DFT results

With GW (G₀W₀@PBE), we obtain for HfGeO4 (Cmmm) (+5.4% shear strain between [001] and [100]) a calculated band-gap energy of 3.23 eV.
Calculations on Ti2CoNiGe2 (Pmn21) (+1.2% biaxial strain in the (001) plane) with r²SCAN yield a calculated band-gap energy of 0.00 eV.
Calculations on Ga3P2As (P3m1) (on the lattice of Al3P2As) with GW (G₀W₀@PBE) yield a calculated band-gap energy of 1.77 eV.
Calculations on PbHgSSe (Pmm2) with HSE yield a calculated band-gap energy of 1.01 eV.
With LAK, we obtain for Hg2BiCl (R3m) (at 1 GPa) a calculated band-gap energy of 0.00 eV.
Calculations on hcp Cd (P63/mmc) (at 4 GPa) with SCAN yield a calculated band-gap energy of 0.00 eV. When Cd (P63/mmc) at ambient pressure is measured, the band gap is 0 eV (a metal, no gap).
Calculations on marcasite-type RuP2 (+3% biaxial strain in the (100) plane) with revPBE yield a calculated band-gap energy of 0.42 eV. Experimentally, unstrained RuP2 (Pnnm) has an optical gap of 1.0 eV (ceramic, 298 K, approximate, sintered, diffuse reflectance).
With revPBE+D3(BJ), we obtain for Be3PBi (Pmm2) a calculated band-gap energy of 0.00 eV.
Calculations on Sr2TiSnO6 (I4/m) (+1% uniaxial strain along [110]) with HSE03 yield a calculated band-gap energy of 4.11 eV.
With GGA-PBE, we obtain for CdHgZn2S4 (P3m1) (P3m1 order with 40% unlike pairs) a calculated band-gap energy of 0.80 eV.
With GGA-PBEsol, we obtain for LaScTa2O8 (Cm) a calculated band-gap energy of 3.34 eV.
With HSE06@PBE, we obtain for In4AlGaSe3S3 (Cm) a calculated band-gap energy of 1.98 eV.